With LAK, we obtain for Sn2CoMn [Fm-3m] (-1.6% (111) biaxial strain) (remark: not the ground state) a net magnetic moment of 1.16 μB per atom.

With rev-vdW-DF2, we obtain for CrMnP2S6 [C2] a net magnetic moment of 0.70 μB per atom.

With hybrid DFT (HSE06), we obtain for HgFeAl4Se8 [F-43m] a net magnetic moment of 0.29 μB per atom.

With PW91+U, we obtain for infinite-layer FeCaO2 [P4/mmm] (lattice fixed to that of CaCuO2) a net magnetic moment of 0.99 μB per atom.

Calculations on a sheet of V2SbPSe6 with hybrid DFT (HSE06) yield a net magnetic moment of 0.40 μB per atom.

Calculations on AgNi [R-3m] with DFT-PBEsol yield a net magnetic moment of 0.14 μB per atom.

Calculations on MgCdCr4Se8 [F-43m] (spins ferromagnetic) with hybrid DFT (HSE06) yield a net magnetic moment of 0.86 μB per atom.

Calculations on CrTa2C3 [Immm] with RPBE yield a net magnetic moment of 0.37 μB per atom.

Calculations on TaNb3Co8 [R3m] (+0.8% uniaxial strain along [0001]) with DFT-PBE (remark: doubtful) yield a net magnetic moment of 0.13 μB per atom.

Calculations on CuCdFeF6 [P-31c] with DFT (r2SCAN) yield a net magnetic moment of 0.56 μB per atom.

Calculations on NiPdCo5 [Cm] (+2% (001) biaxial strain) with DFT-PBE yield a net magnetic moment of 1.36 μB per atom.

Calculations on Cr3Ta3N4 [P4mm] (lattice fixed to that of Ta3W3N4) with LAK yield a net magnetic moment of 0.67 μB per atom.

With SCAN, we obtain for InAgPdFe [F-43m] (at p = 4 GPa) a net magnetic moment of 0.81 μB per atom.

Calculations on Sr3HfRuO7 [I4mm] (+1.6% biaxial strain in the (001) plane, other dimensions held) with DFT-PBE (remark: doubtful) yield a net magnetic moment of 0.18 μB per atom.

Calculations on V5Ti3C4 [P3m1] (lattice fixed to that of Ti3Ta5C4) with DFT-PBE yield a net magnetic moment of 0.20 μB per atom.

Calculations on AlMn2W [Fm-3m] with DFT (r2SCAN) yield a net magnetic moment of 1.30 μB per atom.

Calculations on Ni3CdO4 [C2/m] (under +2.25% shear between [100] and [001]) with DFT-PBE yield a net magnetic moment of 0.00 μB per atom.

With DFT-PBEsol, we obtain for NiPtCo2 [C2/m] (+1.2% (001) biaxial strain) a net magnetic moment of 1.10 μB per atom.

Calculations on wüstite (FeO) with PW91 yield a net magnetic moment of 2.00 μB per atom.

Calculations on VHfCu2O4 [P4/mmm] with LAK yield a net magnetic moment of 0.35 μB per atom.

With optB88-vdW+U, we obtain for MnSbS3 [R-3] (-2.4% (0001) biaxial strain) a net magnetic moment of 0.00 μB per atom.

Calculations on TaV2MoS6 [R3] with DFT-PBEsol (remark: doubtful) yield a net magnetic moment of 0.26 μB per atom.

With DFT-PBEsol, we obtain for GdB6 [Pm-3m] a net magnetic moment of 0.97 μB per atom.

With DFT-PBE, we obtain for Co4Mn2GeSb [R-3m] (-1% (0001) biaxial strain) a net magnetic moment of 1.37 μB per atom.